At the PBEsol level, a freestanding sheet of HfSnS2Te2 (in-plane uniaxial ε = -1.5%, ⊥ shortest lattice translation) (remark: doubtful) shows a work function of 5.4 eV.
According to PBE, a freestanding sheet of MoReSe4 (isotropic in-plane strain of +3%) has a work function of 4.3 eV.
At the BLYP level, a sheet of SrHfTe6 (+1% biaxial strain in its plane) (remark: doubtful) shows a work function of 5.3 eV.
At the PBE level, a sheet of HfMoSe4 shows a work function of 5.6 eV.